Formula; Case; Method; Remark; Quadrupole coupling C_Q of ¹⁷O [MHz]; Field-gradient asymmetry η
a-InGaZnO4 (low density, 4.75 g/cc); "O atom (bonded to 2 In and 1 Ga; 3.79 Å from the defect) at interstitial H (charge -1; as H on metal; nearest metals In at 1.8 Å, Ga at 3.0 Å, Ga at 3.0 Å, In at 3.0 Å and Zn at 3.1 Å)"; r²SCAN; "such values missed their lab check; a learned potential made the glass; usually not the lowest form at this charge"; 4.51; 0.76